Experimentally, SnO2 (P42/mnm) has a density of 6.95 g/cm³ (298 K) and a cohesive energy of 4.7372 eV per atom (tetragonal, 0 K).
Q: What does r²SCAN+rVV10 give for rutile stannic oxide?
A: The density is 6.95 g/cm³, the energy above competing phases is -548 meV/atom and the cohesive energy is 5.01 eV/atom.

Q: What does r²SCAN+rVV10 give for Sb4Se5Te (#166)?
A: The density is 5.97 g/cm³ and the cohesive energy is 2.95 eV/atom.

Task: estimate the r²SCAN+U result for Ni11Ge2O16 (P-1).
Answer: density 6.17 g/cm³ and energy above competing phases 19 meV/atom

Task: estimate the r²SCAN+U result for Cu6SnO8 (Fm-3m).
Answer: density 5.41 g/cm³ and energy above competing phases 57 meV/atom

Task: estimate the DFT-r2SCAN result for AgPt2Ra2 (#71).
Answer: density 11.32 g/cm³, cohesive energy 3.98 eV/atom and states at Fermi level 0.305 per eV per atom

Task: estimate the DFT-r2SCAN result for GeNb3O3Br8F (P1).
Answer: density 4.27 g/cm³, energy above competing phases 66 meV/atom and cohesive energy 4.31 eV/atom

Q: What does DFT-r2SCAN give for AgCaO2 (#64)?
A: The density is 5.57 g/cm³, the energy above competing phases is -11 meV/atom and the cohesive energy is 4.39 eV/atom.

Q: What does DFT-r2SCAN give for ZrRu3C (Pm-3m)?
A: The density is 9.99 g/cm³, the energy above competing phases is 30 meV/atom, the cohesive energy is 6.81 eV/atom and the states at Fermi level is 0.27 per eV per atom.

As measured, TlInSe2 (tetragonal, I4/mcm) has a density of 7.18 g/cm³ (single crystal, 293 K).
Q: What does DFT-r2SCAN give for TlInSe2 (thallium indium selenide) (#160)?
A: The density is 7.27 g/cm³, the energy above competing phases is 27 meV/atom and the cohesive energy is 3.03 eV/atom.

Task: estimate the DFT-r2SCAN result for BaGa3LaO7 (#35).
Answer: density 5.49 g/cm³, energy above competing phases -7 meV/atom and cohesive energy 5.54 eV/atom

Q: What does DFT-r2SCAN give for B2In2Mg3 (#187)?
A: The density is 4.57 g/cm³, the cohesive energy is 3.30 eV/atom and the states at Fermi level is 0.258 per eV per atom.

Q: What does DFT-r2SCAN give for Be2CsI5 (#157)?
A: The density is 4.25 g/cm³, the energy above competing phases is 6 meV/atom and the cohesive energy is 2.79 eV/atom.

Measurements on MgWO4 (P2/c) find a density of 6.89 g/cm³.
Q: What does r²SCAN+U give for wolframite-type magnesium tungsten oxide?
A: The density is 6.89 g/cm³ and the energy above competing phases is -100 meV/atom.

Task: estimate the DFT-PBEsol result for CoAuO2 (R-3m).
Answer: density 11.09 g/cm³, energy above competing phases -8 meV/atom and states at Fermi level 0.10 per eV per atom

Task: estimate the DFT-r2SCAN result for N4P2Zn (#148).
Answer: density 4.12 g/cm³, energy above competing phases -95 meV/atom and cohesive energy 4.48 eV/atom

Task: estimate the DFT-r2SCAN result for FeMn2Si (#216).
Answer: density 7.13 g/cm³, energy above competing phases 53 meV/atom, cohesive energy 4.17 eV/atom and states at Fermi level 0.39 per eV per atom